{"formula": "4H-silicon carbide", "case": "pair made of a C-on-Si antisite and an O atom occupying a C lattice site, 4H polytype, charge +2, Cs symmetry, local vibrational mode: the highest of 2", "xc": "r2SCAN meta-GGA", "harmonic isotopic shift Δν relative to ¹²C on ¹³C labeling of the defect's C atom [1/cm]": -20.4}
{"formula": "beta-gallia", "sg": "C2/m", "case": "interstitial C atom, charge +2, C1 symmetry, local vibrational mode: the highest of 3, mainly a stretch of O-C", "xc": "r2SCAN meta-GGA", "remark": "its lab check passed, but had no case like this", "harmonic isotopic shift Δν relative to ¹²C on ¹³C labeling of the defect's C atom [1/cm]": -35.1, "¹⁶O → ¹⁸O isotope shift of the harmonic frequency for an O atom 1.26 Å from the defect C atom [1/cm]": -30.6}
{"formula": "hafnon (hafnium orthosilicate)", "case": "pair made of an Al atom occupying a Si lattice site and an interstitial H atom, charge 0, C1 symmetry, local vibrational mode: the 4th highest of 4, mostly of atoms other than the defect's H, in a phonon gap", "xc": "r2SCAN meta-GGA", "remark": "its lab check passed, but had no case like this; may lie within the host's longitudinal optical band", "H→D isotope shift of the defect's harmonic vibrational frequency [1/cm]": -9.5, "ratio of harmonic wavenumbers before and after replacing the H atom in the defect with deuterium": 1.013}
{"formula": "monoclinic HfO2", "sg": "P21/c", "case": "N on O's site next to interstitial H, charge +2, at a 3-fold site of O, C1 symmetry, local vibrational mode: the 2nd highest of 3, a bend or wag of H across its bond to N", "xc": "r2SCAN meta-GGA", "H→D isotope shift of the defect's harmonic vibrational frequency [1/cm]": -384.0, "ratio of harmonic wavenumbers before and after replacing the H atom in the defect with deuterium": 1.357, "Δω_harm (¹⁴N → ¹⁵N at the defect N) [1/cm]": -2.1, "¹⁶O → ¹⁸O isotope shift of the harmonic frequency for an O atom 1.49 Å from the defect N atom [1/cm]": -2.8}
{"formula": "beta-Si3N4", "sg": "P63/m", "case": "Ti on Si's site next to interstitial H, charge +1, C1 symmetry, local vibrational mode: the 3rd highest of 4, a bend or wag of H across its bond to N", "xc": "r2SCAN meta-GGA", "Δω_harm (¹⁴N → ¹⁵N at an N site 1.07 Å from the defect H) [1/cm]": -2.1}
{"formula": "wurtzite GaN", "sg": "P63mc", "case": "interstitial H, charge -1, C3v symmetry, local vibrational mode: the highest of 2, 2-fold degenerate", "xc": "r2SCAN meta-GGA", "H→D isotope shift of the defect's harmonic vibrational frequency [1/cm]": -402.5, "ratio of harmonic wavenumbers before and after replacing the H atom in the defect with deuterium": 1.380}
{"formula": "alpha-quartz silicon dioxide", "case": "pair made of an interstitial H atom and a native O interstitial, charge +1, C1 symmetry, local vibrational mode: the 3rd highest of 3, mainly a stretch of O-O, in a phonon gap", "xc": "r2SCAN meta-GGA", "remark": "its lab check passed, but had no case like this; may lie within the host's longitudinal optical band", "isotopic shift in harmonic frequency when the defect's ¹⁶O is replaced by ¹⁸O [1/cm]": -21.8}
{"formula": "cubic indium sesquioxide", "case": "pair made of a Si atom occupying an In lattice site and an interstitial H atom, charge +2, C1 symmetry, local vibrational mode: the 5th highest of 7", "xc": "r2SCAN meta-GGA", "remark": "its lab check passed, but had no case like this", "change in harmonic wavenumber when the defect's silicon-28 atom is replaced by silicon-30 [1/cm]": -7.7, "¹⁶O → ¹⁸O isotope shift of the harmonic frequency for an O atom 1.70 Å from the defect Si atom [1/cm]": -6.2}